{"formula": "decomposition of surface-bound CCOH to surface-bound CCO and hydrogen adatom on Cu(111)", "xc": "rev-vdW-DF2", "remark": "not checked against measurements", "ΔE of reaction with adsorbates at infinite separation [eV]": -1.03}